First-principles data

hybrid DFT (HSE06) gives substitutional Fe on the Nb site in A15 Nb3Ge (1 of 24 replaced) a density of states within about 0.4 eV of the Fermi level of 0.744 states/eV per atom.